First-principles data

pristine β-Ga2O3(010), Si atom (bonded to 3 C and N) of intact adsorbed SiMe3(NMe2), adsorbate coverage of 0.73 per nm² / r2SCAN ΔSCF on r2SCAN+rVV10 geometries (remark: its lab check passed, but had no case like this; the surface is metastable, as it has a lower form) / Si 2p3/2 core ionization energy (relative to the vacuum level of the surface with no adsorbate, calibrated using one experimental peak): 106.92 eV
Si0.5Ge0.5(100)-p(2×2) (clean, asymmetric-dimer model), surface Si atom (bonded to 3 Ge, and to O of the adsorbate; 1.6 Å below the adsorbate-free surface's top heavy atom) beside adsorbed atomic O, adsorbate coverage of 0.82 per nm² / r2SCAN ΔSCF on r2SCAN+rVV10 geometries (remark: one random arrangement of the alloy; a bond of the surface opens) / Si 2p3/2 core ionization energy (relative to the vacuum level of the surface with no adsorbate, calibrated using one experimental peak): 104.93 eV / Si 2p3/2 CLS relative to the substrate component: 0.72 eV / initial-state Si 2p3/2 chemical shift referenced to the substrate signal: 0.54 eV / ΔBE_final(Si 2p3/2) vs. substrate peak: 0.18 eV
bare Si(111) reconstructed 2×2 with adatoms and rest atoms, surface Si atom (bonded to 4 Si, and to O of the adsorbate; level with the adsorbate-free surface's top heavy atom) beside intact adsorbed EtOH, adsorbate coverage of 0.65 per nm² / HSE06 ΔSCF on r2SCAN+rVV10 geometries (remark: the real surface's full reconstruction is left out) / Si 2p3/2 core ionization energy (relative to the vacuum level of the surface with no adsorbate, calibrated using one experimental peak): 105.34 eV / Si 2p3/2 CLS relative to the substrate component: 1.24 eV
β-Si3N4(0001) termination carrying 6.0 NH2 + 6.0 NH per nm², Si atom (in H8NSi3; bonded to 2 H and N, and to N of the surface) of the adsorbed product of the step N-H* + SiH3(NSi2H6) → N-SiH2(NSi2H6)* + H2, adsorbate coverage of 0.67 per nm² / PBEsol ΔSCF on r2SCAN+rVV10 geometries (remark: its lab check passed, but had no case like this; the product may have lower forms) / Si 2p3/2 core ionization energy (relative to the vacuum level of the surface with no adsorbate, calibrated using one experimental peak): 105.26 eV / Si 2p3/2 CLS relative to the substrate component: 0.71 eV
clean Ta(110) surface, Si atom (in SiH; bonded to H, and to 4 Ta of the surface) of the adsorbed product of the step SiH3* → SiH2* + H* (earlier: SiH4 dissociates at its bond to H), adsorbate coverage of 0.81 per nm² / r2SCAN ΔSCF on r2SCAN+rVV10 geometries (remark: its lab check passed, but had no case like this; the product may have lower forms) / Si 2p3/2 core-level binding energy relative to E_F (calibrated against one experimental peak): 98.74 eV
pristine (001) facet of C54-type TiSi2, surface Si atom (bonded to 4 Ti and Si, and to C of the adsorbate; level with the adsorbate-free surface's top heavy atom) beside intact adsorbed CF, adsorbate coverage of 0.64 per nm² / r2SCAN ΔSCF on r2SCAN+rVV10 geometries (remark: its lab check passed, but had no case like this; the thin slab distorts; the surface is metastable, as it has a lower form; at best metastable, as a reacted form is lower) / Si 2p3/2 core-level binding energy relative to E_F (calibrated against one experimental peak): 99.33 eV / Si 2p3/2 CLS relative to the substrate component: 0.35 eV / initial-state Si 2p3/2 chemical shift referenced to the substrate signal: 0.29 eV / ΔBE_final(Si 2p3/2) vs. substrate peak: 0.06 eV
hydroxylated monoclinic HfO2(-111), with 2.3 terminal OH and 2.3 bridging OH per nm², Si atom (in C3H9Si; bonded to 3 C, and to O of the surface) of reacted SiMe3F (split into C3H9Si (on O) and F (on Hf)), coverage 0.76 per nm² / r2SCAN ΔSCF on r2SCAN+rVV10 geometries (remark: its lab check passed, but had no case like this; other products may be lower) / Si 2p3/2 core ionization energy (relative to the vacuum level of the surface with no adsorbate, calibrated using one experimental peak): 106.46 eV
hydroxylated α-cristobalite SiO2(101) (single silanols, 4.9 OH/nm²), Si atom (in C6H18Cl2GeSbSi2; bonded to 3 C and Sb; one of 2 alike) of the adsorbed product of the step O-GeCl3* + Sb(SiMe3)3 → O-GeCl2(Sb(SiMe3)2)* + SiMe3Cl (earlier: GeCl4 binds at O-H and loses Cl as HCl), adsorbate coverage of 0.61 per nm² / PBEsol ΔSCF on r2SCAN+rVV10 geometries (remark: its lab check passed, but had no case like this; the product may have lower forms; less sure, as electrons probably drifted into a level that the hole pulls down) / Si 2p3/2 core ionization energy (relative to the vacuum level of the surface with no adsorbate, calibrated using one experimental peak): 105.72 eV / Si 2p3/2 CLS relative to the substrate component: -2.68 eV
amorphous Si2N2O slab with 1.7 NH2/nm², 3.4 OH/nm² and 3.4 NH/nm² on its surface, surface Si atom (bonded to 3 O, and to O of the adsorbate; 1.9 Å below the adsorbate-free surface's top heavy atom) beside reacted CF3COOH (inserted into a surface Si-N bond), adsorbate coverage of 0.85 per nm² / PBEsol ΔSCF on r2SCAN+rVV10 geometries (remark: its lab check passed, but had no case like this; one small patch, and a learned potential made the glass; the surface is metastable, as it has a lower form; other products may be lower) / Si 2p3/2 core ionization energy (relative to the vacuum level of the surface with no adsorbate, calibrated using one experimental peak): 107.27 eV / Si 2p3/2 CLS relative to the substrate component: 0.81 eV
am-Al2O3 with a surface F concentration of 7.2 at./nm², Si atom (bonded to 2 N and 2 C) of intact adsorbed SiMe2(NMe2)2, adsorbate coverage of 0.90 per nm² / PBEsol ΔSCF on r2SCAN+rVV10 geometries (remark: its lab check passed, but had no case like this; one small patch, and a learned potential made the glass; the surface is metastable, as it has a lower form) / Si 2p3/2 core ionization energy (relative to the vacuum level of the surface with no adsorbate, calibrated using one experimental peak): 108.36 eV
Ge(100)-(2×1), with one OH and one H on each dimer, and every OH on the same side of the row, Si atom (in HISi; bonded to H and I, and to 2 O of the surface) of reacted SiH2I2 (split into H3IO2Si (with H2O2 from the slab, with no bond to the surface), H (on Ge) and I (on Ge)), coverage 0.78 per nm² / r2SCAN ΔSCF on r2SCAN+rVV10 geometries (remark: its lab check passed, but had no case like this; other products may be lower) / Si 2p3/2 core ionization energy (relative to the vacuum level of the surface with no adsorbate, calibrated using one experimental peak): 106.84 eV
hydroxylated wurtzite ZnO(0001) surface with 5.6 OH per nm² in bridge sites, Si atom (in Cl5Si2; bonded to 2 Cl and Si, and to O of the surface) of reacted Si2Cl6 (split into Cl5Si2 (on O) and Cl (on Zn)), adsorbate coverage of 0.92 per nm² / PBEsol ΔSCF on r2SCAN+rVV10 geometries (remark: its lab check passed, but had no case like this; the slab has an unscreened polarization field; the slab's own field lowers the top's lines by roughly 0.2 eV against the substrate's; other products may be lower) / Si 2p3/2 core ionization energy (relative to the vacuum level of the surface with no adsorbate, calibrated using one experimental peak): 105.55 eV
AlN(10-10) slab with each top Al terminated by a single OH and each top N by a single H, Si atom (in SiH3; bonded to 3 H, and to O of the surface) of the adsorbed product of the step O-H* + SiH3(NiPr2) → O-SiH3* + HNiPr2, adsorbate coverage of 1.08 per nm² / r2SCAN ΔSCF on r2SCAN+rVV10 geometries (remark: its lab check passed, but had no case like this; the surface is metastable, as it has a lower form; the product may have lower forms) / Si 2p3/2 core ionization energy (relative to the vacuum level of the surface with no adsorbate, calibrated using one experimental peak): 106.13 eV
clean Cu2O(111) slab, Si atom (in H8NSi3; bonded to 3 H and N) of reacted trisilylamine (split into H8NSi3 (on Cu and O) and H (on Cu)), adsorbate coverage of 0.81 per nm² / r2SCAN ΔSCF on r2SCAN+rVV10 geometries (remark: its lab check passed, but had no case like this; another termination may be more stable; the surface is metastable, as it has a lower form; other products may be lower) / Si 2p3/2 core ionization energy (relative to the vacuum level of the surface with no adsorbate, calibrated using one experimental peak): 106.38 eV
clean InP(110) slab, Si atom (bonded to N and 3 C; one of 2 alike) of intact adsorbed SiMe3(NHSiMe3), adsorbate coverage of 0.68 per nm² / PBEsol ΔSCF on r2SCAN+rVV10 geometries (remark: its lab check passed, but had no case like this) / Si 2p3/2 core ionization energy (relative to the vacuum level of the surface with no adsorbate, calibrated using one experimental peak): 106.01 eV
clean MgO(100) slab, Si atom (bonded to 2 H and 2 N, and to O of the surface) of intact adsorbed SiH2(NEt2)2, adsorbate coverage of 0.57 per nm² / PBEsol ΔSCF on r2SCAN+rVV10 geometries (remark: its lab check passed, but had no case like this) / Si 2p3/2 core ionization energy (relative to the vacuum level of the surface with no adsorbate, calibrated using one experimental peak): 105.21 eV